DFT results

According to rMS-RPBEl, HfZrMoO$_{6}$ (space group Cm) (remark: doubtful: it includes the strain energy of another functional's geometry) has a ΔE$_{f}$ of -2.7 eV atom⁻¹. At the HSE06 level, CoSc$_{2}$O (space group R$\bar{3}$m) shows a mean density of states in a window of roughly ±0.2 eV centred on E$_{F}$ of 0.459 states/eV per atom and a mean magnitude of the group velocity on the Fermi surface of 4.436 10⁵ m/s. At the PBEsol+DMFT level, NiCr2SnO6 (space group R3) (+1.5% biaxial strain in the (11-20) plane) shows a maximum long-time d-shell magnetic moment in the paramagnetic phase of 2.939 μB and a largest instantaneous d-shell moment m$_{inst}$ of 3.072 μB. According to rVV10, 1T-NbTe$_{2}$ (space group P$\bar{3}$m1) (uniaxial [11$\bar{2}$0] strain of -1.6%) has a mean density of states in a window of roughly ±0.2 eV centred on E$_{F}$ of 0.704 states/eV per atom, a mean magnitude of the group velocity on the Fermi surface of 4.194 10⁵ m/s, a strain energy of 1.788 meV per atom and an applied uniaxial stress (σ > 0 for tension) of -1.305 GPa. At the LDA level, Y$_{3}$GaO$_{6}$ (space group Cmc2$_{1}$) (10 GPa) (remark: doubtful) shows a harmonic mean of the directional hole effective masses of 1.799 mₑ. According to HSE06, YScTl$_{2}$Se$_{4}$ (space group P1) (remark: doubtful: the k-points may have missed a band edge, or a crossing of bands) has a theoretical energy gap of 1.5 eV. At the r2SCAN+D4 level, ordered Zn$_{4}$Al$_{0.5}$Ga$_{0.5}$ (space group C2/m) (under biaxial strain of -1% in the (001) plane) shows a mean atomic volume of 14 Å³/atom. According to r2SCAN, SrMoPO$_{2}$ (space group P4/mmm) has a mean density of states in a window of roughly ±0.2 eV centred on E$_{F}$ of 0.306 states/eV per atom.